{"compound": "a Ge dangling bond (backed by two Ge and one Si) with added F near the interface of SiO2 on relaxed Si0.25Ge0.75(001)", "system": "0.5 Å into the Si0.25Ge0.75 from interface 2", "method": "HSE", "remark": "one site in one model; the site was built around H, so may be tight; a lower structure may be missing; not checked against measurements", "E_bind(F) referenced to F interstitial 8.6 Å deep in Si0.25Ge0.75, EF at valence-band maximum of Si0.25Ge0.75, positive for binding [eV]": 2.15, "ΔEb (positive if bound) with respect to F_i 8.6 Å deep in the Si0.25Ge0.75, EF at midgap(Si0.25Ge0.75) [eV]": 1.88, "energy to release F into an interstitial site 8.6 Å into Si0.25Ge0.75, Fermi level at the Si0.25Ge0.75 conduction-band minimum [eV]": 1.05}